formula & symmetry & system & theory & remark & result \\
\hline
Cu2SnBi & P-6m2 & Cd substituting for Sn, 1 in 8 & AM05 & - & D(E) averaged from about 0.4 eV below to about 0.4 eV above E$_{F}$ 0.399 states/eV per atom \\
ordered Sn$_{0.3}$Ge$_{0.3}$Si$_{0.4}$ & R3m, No. 160 & point defect $\mathrm{P_{Si}}$ (site 1 of 4), P doping level: 25% & PBE & doubtful & D(E) averaged from about 0.4 eV below to about 0.4 eV above E$_{F}$ 0.274 states/eV per atom \\
Zr$_{2}$TiPtSi$_{4}$ & Pm, No. 6 & neutral point defect $\mathrm{Va_{Zr}}$ (14-fold site), calculated in a cell of 32 atoms & PBEsol & doubtful: the average over energy may be far from the value at the Fermi level itself, and can even change the other way & D(E) averaged from about 0.4 eV below to about 0.4 eV above E$_{F}$ 0.519 states/eV per atom \\
VMoS$_{2}$Te$_{2}$ & P-6m2, No. 187 & point defect $\mathrm{As_{S}}$, As doping level: 25% & LDA & doubtful & D(E) averaged from about 0.4 eV below to about 0.4 eV above E$_{F}$ 0.654 states/eV per atom; spin polarization around the Fermi energy -1.23 % \\
Au$_{3}$Li & Pm-3m, No. 221 & point defect $\mathrm{Pd_{Li}}$, Pd doping level: 25% & revPBE & - & D(E) averaged from about 0.4 eV below to about 0.4 eV above E$_{F}$ 0.288 states/eV per atom \\
KCoMnAs$_{2}$ & I-4m2, No. 119 & neutral point defect $\mathrm{Va_{Mn}}$, calculated in a cell of 25 atoms & PBEsol & doubtful & D(E) averaged from about 0.4 eV below to about 0.4 eV above E$_{F}$ 0.579 states/eV per atom; spin polarization around the Fermi energy -33.22 %; total spin magnetic moment of the cell 5.892 μB; maximum local spin moment 1.854 μB \\
TaSiCSn & Pmm2, No. 25 & - & PBE & - & D(E) averaged from about 0.4 eV below to about 0.4 eV above E$_{F}$ 0.504 states/eV per atom \\
Ti$_{2}$NbCN$_{2}$ & Imm2, No. 44 & point defect $\mathrm{P_{N}}$ (site 2 of 2), P doping level: 25% & r2SCAN & - & D(E) averaged from about 0.4 eV below to about 0.4 eV above E$_{F}$ 0.332 states/eV per atom \\
GeSi4C & P3m1 & - & GFN1-xTB (tight binding) & - & D(E) averaged from about 0.4 eV below to about 0.4 eV above E$_{F}$ 0.096 states/eV per atom \\
chromium nitride (CrN) & I4/mmm, No. 139 & point defect $\mathrm{O_{N}}$, on 1 of 16 sublattice sites & r2SCAN+rVV10 & doubtful & D(E) averaged from about 0.4 eV below to about 0.4 eV above E$_{F}$ 0.113 states/eV per atom \\
PbGe & F-43m, No. 216 & - & r2SCAN & - & D(E) averaged from about 0.4 eV below to about 0.4 eV above E$_{F}$ 0.145 states/eV per atom \\
Hf$_{3}$P$_{2}$ & Pnma, No. 62 & neutral point defect $\mathrm{O_{i}}$, calculated in a cell of 40 atoms & PBEsol & - & D(E) averaged from about 0.4 eV below to about 0.4 eV above E$_{F}$ 0.447 states/eV per atom \\